Computed values

Ni₁₂Sn₃Sb (P4/mmm, no. 123), point defect Mn_Ni (site 2 of 5), 8.33% Mn
functional: AM05
N(E) within ~0.4 eV of EF: 0.770 states/eV per atom
spin polarisation near the Fermi level: -3.30 %
net spin magnetic moment per cell: 2.622 μB
largest atomic spin magnetic moment: 2.838 μB

MgRh₂Si (P4/mmm, no. 123), point defect Zn_Mg, 1 in 8
functional: DFT-PBEsol
N(E) within ~0.4 eV of EF: 0.331 states/eV per atom

Al5Si (P31m), Ga substituting for Si, 1 in 12
functional: HSEsol
N(E) within ~0.4 eV of EF: 0.381 states/eV per atom

Hf₃TiIr₁₂ (P4/mmm, no. 123)
functional: vdW-DF3-opt1
N(E) within ~0.4 eV of EF: 0.750 states/eV per atom

delta-MoN (P6₃mc, no. 186)
functional: r²SCAN+SOC
N(E) within ~0.4 eV of EF: 0.362 states/eV per atom

PdAgF₄ (C2/c, no. 15)
functional: DFT (LDA)
N(E) within ~0.4 eV of EF: 0.518 states/eV per atom

ZrMoCN (P3), Sn substituting for Zr (3-fold site), 1 in 9
functional: DFT-r2SCAN
N(E) within ~0.4 eV of EF: 0.388 states/eV per atom

ScNi2Zn10 (P-1)
functional: DFT-HSE06
N(E) within ~0.4 eV of EF: 0.322 states/eV per atom

Pd₅AuAl₆ (P2/m, no. 10), point defect Ag_Pd (site 2 of 3), 1 in 20
functional: DFT-HSE06
N(E) within ~0.4 eV of EF: 0.231 states/eV per atom

IrO2 (Pa-3), Br substituting for O, 6.25% Br
functional: r²SCAN+SOC
N(E) within ~0.4 eV of EF: 0.593 states/eV per atom

PtGaSi (P4/nmm, no. 129)
functional: r²SCAN+D3(BJ)-ATM
N(E) within ~0.4 eV of EF: 0.316 states/eV per atom

La₂YPt₂ (P4/mbm, no. 127), point defect V_Pt⁰, 30-atom cell
functional: SG4
N(E) within ~0.4 eV of EF: 1.027 states/eV per atom

Zr₃TiN₄ (Cmmm, no. 65)
functional: DFT-HSE06
N(E) within ~0.4 eV of EF: 0.310 states/eV per atom

MnRuNiGa (F4̄3m, no. 216)
functional: DFT-r2SCAN
N(E) within ~0.4 eV of EF: 0.476 states/eV per atom
spin polarisation near the Fermi level: 69.61 %
largest atomic spin magnetic moment: 3.528 μB

Zr4NiGe (I422), Sb substituting for Ge, 1 in 4
functional: AM05
N(E) within ~0.4 eV of EF: 1.146 states/eV per atom

NiAu₅Cu₆ (Cmmm, no. 65)
functional: r²SCAN+rVV10+SOC
N(E) within ~0.4 eV of EF: 0.321 states/eV per atom

Nb₃Ir₄Zn (P4/mmm, no. 123), point defect In_Zn, 1 in 4
functional: r²SCAN+SOC
N(E) within ~0.4 eV of EF: 0.765 states/eV per atom

Cu2SiSe4 (I-42m), Br substituting for Se, 1 in 20
functional: DFT-HSE06
N(E) within ~0.4 eV of EF: 0.571 states/eV per atom

Ni₃ZnSi₂ (P6/mmm, no. 191)
functional: DFT-r2SCAN
N(E) within ~0.4 eV of EF: 0.397 states/eV per atom

SrMgAlSn₂ (I4̄m2, no. 119), point defect Sb_Sn, 1 in 10
functional: MGGAC
N(E) within ~0.4 eV of EF: 0.275 states/eV per atom

Fe5Co3B8 (Cm)
functional: DFT-r2SCAN
remark: doubtful: the cells may be in different spin or electronic states, so their differences needn't come from the stated change
N(E) within ~0.4 eV of EF: 0.541 states/eV per atom
spin polarisation near the Fermi level: -35.25 %
largest atomic spin magnetic moment: 2.104 μB

Ta₃Ni₂ (I4/mmm, no. 139)
functional: DFT-PBEsol
N(E) within ~0.4 eV of EF: 0.799 states/eV per atom

Ti3Zn3N (Fd-3m), P substituting for N, 1 in 4
functional: HISS
N(E) within ~0.4 eV of EF: 0.485 states/eV per atom

Y₄PtIn₃ (P4/mmm, no. 123)
functional: HISS
N(E) within ~0.4 eV of EF: 0.459 states/eV per atom

L12 NbRu3 (Pm-3m)
functional: optB88-vdW
N(E) within ~0.4 eV of EF: 1.110 states/eV per atom

Zr₆CuBi₂ (P6̄2m, no. 189), point defect Pb_Bi, 25% Pb
functional: DFT (LDA)
N(E) within ~0.4 eV of EF: 0.961 states/eV per atom

Bi2Te3-type In2Te3 (R-3m), Ta substituting for In, 25% Ta
functional: DFT-HSE06
N(E) within ~0.4 eV of EF: 0.389 states/eV per atom

Sc₄Mo₄Cr₁₅Co (R3m, no. 160)
functional: HSEsol
N(E) within ~0.4 eV of EF: 0.554 states/eV per atom

Sc₄BiTe₂Se (P2/m, no. 10), point defect W_Bi, 1 in 4
functional: DFT-HSE06
N(E) within ~0.4 eV of EF: 0.427 states/eV per atom

Ba₅Ag₂Sn (Fmmm, no. 69), point defect V_Sn⁰, 32-atom cell
functional: DFT-PBEsol
N(E) within ~0.4 eV of EF: 0.981 states/eV per atom

Co₃Pd₂Ni₃ (P3m1, no. 156), point defect Ag_Ni (site 3 of 3), 16.7% Ag
functional: DFT-r2SCAN
N(E) within ~0.4 eV of EF: 0.997 states/eV per atom
spin polarisation near the Fermi level: -70.14 %
net spin magnetic moment per cell: 15.97 μB
largest atomic spin magnetic moment: 2.011 μB

K3WS4 (I-43m), neutral W vacancy, 32-atom cell
functional: optB88-vdW
remark: doubtful: the average over energy may be far from the value at the Fermi level itself, and can even change the other way
N(E) within ~0.4 eV of EF: 0.414 states/eV per atom